| Compound | System | Method | Remark | Result |
|---|---|---|---|---|
| bilayer of a-HfO₂ on top of a-SiO₂ | O atom (bonded to 1 Si at 1.62 Å and 1 Hf at 1.96 Å with an angle of 141°; 3.8 Å from the defect's centre; 0.7 Å into the amorphous SiO2 from the interface) at interstitial O (charge -2; 1.1 Å into the amorphous HfO2 from the interface) in a stack | r2SCAN ΔSCF on HSE06 geometries | atoms' shifts narrowly missed their lab check; one small model of the interface | defect-induced shift in the O 1s binding energy of the same atom -0.58 eV |
| hydrogen-passivated germanium (110) surface | reaction H* + H* → H2(g) (recombinative desorption) at two top atoms that face each other across a trough (Ge-H and Sn-H), lateral cell area of 1.36 nm² | r2SCAN+rVV10 | not checked against measurements | reaction energy with products at infinite separation 1.33 eV; ΔE_rxn (adsorbed products, before desorption) 1.29 eV; desorption energy of the gas-phase product 0.04 eV |